According to HSE06 on r2SCAN geometries, the recoil ejection of HfF from the surface of m-HfO2(-111) + 0.8 HF nm⁻² (added to the bare surface) (kick along the outward normal to the group HfF as a whole with ligands that it shared with its neighbours, which has 6 Hf-O and 1 F-Hf bonds to the surface and whose Hf lies 1.71 Å below the highest atom, 1.31 nm² cell at 0 K) (remark: not checked against measurements) has a frozen-atom removal energy (to take neutral HfF far away with every atom frozen) of 22.74 eV.